* monoclinic Al6AsP2Sb3 in Cm: PBE hole effective mass mh* harmonically averaged over directions 0.212 m_0, polycrystalline shear modulus in the Voigt-Reuss-Hill approximation 34.83 GPa, Hill Young's modulus EH 87.45 GPa, frequency of the highest optical mode at Γ in the computed cell 395.1 cm^-1, Al2AsSb–Al2PSb mixing energy (R3m endmembers as reference) -0.394 meV atom⁻¹, Poisson's ratio νH in the Hill approximation 0.255